Calculated properties

Within r2SCAN+rVV10, W 2-mer on clean Si(100) reconstructed p(2×2) with buckled dimers (remark: this method missed its lab check; reactions weren't searched for, so a lower one may exist) is found to have an energy of a form that breaks surface bonds, relative to the lowest intact form of -0.72 eV.
Within r2SCAN+rVV10, a 2-atom Rh cluster on α-cristobalite SiO2(101) with 4.9 single silanols per nm² (remark: this method missed its lab check; reactions weren't searched for, so a lower one may exist) is found to have an energy of a form that breaks surface bonds, relative to the lowest intact form of -1.04 eV.
Mo ad-cluster of 5 atoms on Cu(100) was studied in r2SCAN+rVV10 (remark: this method missed its lab check; reactions weren't searched for, so a lower one may exist), where its energy of a form that breaks surface bonds, relative to the lowest intact form equals -0.88 eV.
Mo_2/(2×2)-O/Ru(0001) (θ_O = 0.25 ML, O at hcp sites) was studied in r2SCAN+rVV10 (remark: the slab's magnetism may be an artefact; this method missed its lab check; reactions weren't searched for, so a lower one may exist), where its energy of a form that breaks surface bonds, relative to the lowest intact form equals -3.58 eV.
Within r2SCAN+rVV10, 4-atom Mo cluster on a free-standing MoS$_2$ monolayer with 1/16 of the top-layer S atoms removed (remark: this method missed its lab check; reactions weren't searched for, so a lower one may exist) is found to have an energy of a form that breaks surface bonds, relative to the lowest intact form of -2.52 eV.
Within r2SCAN+rVV10, Ti ad-cluster of 5 atoms on Al(111) (remark: this method missed its lab check; reactions weren't searched for, so a lower one may exist) is found to have an energy of a form that breaks surface bonds, relative to the lowest intact form of -2.56 eV.
a 5-atom tungsten nucleus on the clean α-MoO$_3$(010) surface was studied in r2SCAN+rVV10 (remark: this method missed its lab check; reactions weren't searched for, so a lower one may exist), where its energy of a form that breaks surface bonds, relative to the lowest intact form equals -1.29 eV.
Co_6 cluster on monolayer WSe$_2$ was studied in r2SCAN+rVV10 (remark: this method missed its lab check; reactions weren't searched for, so a lower one may exist), where its energy of a form that breaks surface bonds, relative to the lowest intact form equals -1.66 eV.
Within r2SCAN+rVV10, Ru_2 on TiN(111) whose next N layer is fully replaced by NH (remark: an idealized termination; this method missed its lab check; reactions weren't searched for, so a lower one may exist) is found to have an energy of a form that breaks surface bonds, relative to the lowest intact form of -1.79 eV.
Within r2SCAN+rVV10, Ta_2 cluster on monolayer WS$_2$ (remark: this method missed its lab check; reactions weren't searched for, so a lower one may exist) is found to have an energy of a form that breaks surface bonds, relative to the lowest intact form of -0.86 eV.
a 3-atom Ir cluster on β-Si3N4(10-10) with 4.5 NH2 and 4.5 NH per nm² was studied in r2SCAN+rVV10 (remark: this method missed its lab check; reactions weren't searched for, so a lower one may exist), where its energy of a form that breaks surface bonds, relative to the lowest intact form equals -0.49 eV.
a 2-atom In cluster on bare NiSi(010), in the setting Pnma, whose b is the shortest axis was studied in r2SCAN+rVV10 (remark: the thin slab distorts; the surface is metastable, as it has a lower form; this method missed its lab check; reactions weren't searched for, so a lower one may exist), where its energy of a form that breaks surface bonds, relative to the lowest intact form equals 0.00 eV.
Within r2SCAN+rVV10, the Ta_2 cluster on a 1T-HfS$_2$ monolayer (remark: this method missed its lab check; reactions weren't searched for, so a lower one may exist) is found to have an energy of a form that breaks surface bonds, relative to the lowest intact form of -2.12 eV.
Within DFT-PBEsol, Ru2 cluster adsorbed on clean RuO$_2$(110) (remark: the slab's magnetism may be an artefact; the same calculation in r2SCAN+rVV10 missed its lab check; reactions weren't searched for, so a lower one may exist) is found to have an energy of a form that breaks surface bonds, relative to the lowest intact form of -0.65 eV.
Within r2SCAN+rVV10, W_4 on bare wz-ZnO(10-10) (remark: this method missed its lab check; reactions weren't searched for, so a lower one may exist) is found to have an energy of a form that breaks surface bonds, relative to the lowest intact form of -1.86 eV.
Within DFT-PBEsol, a 6-atom Ru cluster on θ-TaN(0001) with a full layer of NH in the sites of the next N (remark: an idealized termination; the same calculation in r2SCAN+rVV10 missed its lab check; reactions weren't searched for, so a lower one may exist) is found to have an energy of a form that breaks surface bonds, relative to the lowest intact form of -1.71 eV.
Within r2SCAN+rVV10, the Ru_6 cluster on a 1T-SnS$_2$ monolayer (remark: this method missed its lab check; reactions weren't searched for, so a lower one may exist) is found to have an energy of a form that breaks surface bonds, relative to the lowest intact form of -4.61 eV.
Within RPBE, Mo ad-cluster of 6 atoms on Co(0001) (remark: the same calculation in r2SCAN+rVV10 missed its lab check; reactions weren't searched for, so a lower one may exist) is found to have an energy of a form that breaks surface bonds, relative to the lowest intact form of -0.27 eV.
a 6-atom Mo cluster on bare Si0.5Ge0.5(100), with buckled dimers (p(2×2)) was studied in r2SCAN+rVV10 (remark: this method missed its lab check; reactions weren't searched for, so a lower one may exist), where its energy of a form that breaks surface bonds, relative to the lowest intact form equals -0.67 eV.
Co_5 cluster on the clean m-HfO$_2$(-111) surface was studied in r2SCAN+rVV10 (remark: this method missed its lab check; reactions weren't searched for, so a lower one may exist), where its energy of a form that breaks surface bonds, relative to the lowest intact form equals -0.01 eV.
Within r2SCAN+rVV10, a 3-atom Rh cluster on monolayer MoSe2 (remark: this method missed its lab check; reactions weren't searched for, so a lower one may exist) is found to have an energy of a form that breaks surface bonds, relative to the lowest intact form of -1.41 eV.
Within r2SCAN+rVV10, the Ru_6 cluster on a 1T-PtSe$_2$ monolayer (remark: this method missed its lab check; reactions weren't searched for, so a lower one may exist) is found to have an energy of a form that breaks surface bonds, relative to the lowest intact form of -4.96 eV.
Within DFT-PBEsol, a 3-atom Ir cluster on bare β-Mo$_2$N(001) (remark: the same calculation in r2SCAN+rVV10 missed its lab check; reactions weren't searched for, so a lower one may exist) is found to have an energy of a form that breaks surface bonds, relative to the lowest intact form of -1.38 eV.
Ta5 cluster adsorbed on clean GaN(10-10) was studied in r2SCAN+rVV10 (remark: this method missed its lab check; reactions weren't searched for, so a lower one may exist), where its energy of a form that breaks surface bonds, relative to the lowest intact form equals -1.82 eV.
Mo ad-cluster of 5 atoms on Pt(111) was studied in r2SCAN+rVV10 (remark: this method missed its lab check; reactions weren't searched for, so a lower one may exist), where its energy of a form that breaks surface bonds, relative to the lowest intact form equals -1.00 eV.
Within r2SCAN+rVV10, a 4-atom Pt cluster on Ag(111) (remark: this method missed its lab check; reactions weren't searched for, so a lower one may exist) is found to have an energy of a form that breaks surface bonds, relative to the lowest intact form of -0.10 eV.
Within DFT-PBEsol, a cluster of 2 Ta atoms on adsorbate-free tetragonal W$_2$N(001) isostructural with β-Mo$_2$N (remark: the surface is metastable, as it has a lower form; the same calculation in r2SCAN+rVV10 missed its lab check; reactions weren't searched for, so a lower one may exist) is found to have an energy of a form that breaks surface bonds, relative to the lowest intact form of -1.44 eV.
a 3-atom W cluster on bare CoSi$_2$(111), ending in a Si-Co-Si trilayer was studied in r2SCAN+rVV10 (remark: this method missed its lab check; reactions weren't searched for, so a lower one may exist), where its energy of a form that breaks surface bonds, relative to the lowest intact form equals -1.67 eV.
Ta3 cluster adsorbed on clean TaC(100) was studied in r2SCAN+rVV10 (remark: this method missed its lab check; reactions weren't searched for, so a lower one may exist), where its energy of a form that breaks surface bonds, relative to the lowest intact form equals -0.20 eV.
Ir_6 cluster on monolayer MoTe$_2$ was studied in r2SCAN+rVV10 (remark: this method missed its lab check; reactions weren't searched for, so a lower one may exist), where its energy of a form that breaks surface bonds, relative to the lowest intact form equals -1.95 eV.
a 4-atom W cluster on hydroxylated α-Al$_2$O$_3$(0001), with 15.3 bridging OH per nm² was studied in r2SCAN+rVV10 (remark: this method missed its lab check; reactions weren't searched for, so a lower one may exist), where its energy of a form that breaks surface bonds, relative to the lowest intact form equals -2.17 eV.
a 5-atom W cluster on Rh(111) was studied in DFT-PBEsol (remark: the same calculation in r2SCAN+rVV10 missed its lab check; reactions weren't searched for, so a lower one may exist), where its energy of a form that breaks surface bonds, relative to the lowest intact form equals -1.09 eV.